We ran RPBE on rescaled rev-vdW-DF2 geometries on Nb in place of one Si atom 2.5 Å below the Si-terminated tetragonal MoSi2(112) surface (remark: the same calculation in rev-vdW-DF2 missed its lab check on pure metals) and found that its energy to replace one silicon atom with niobium using the elemental solids as reservoirs is 1.28 eV and its solute segregation energy (zero at the corresponding site 4.4 Å deep, negative where this site is more stable) is -0.26 eV.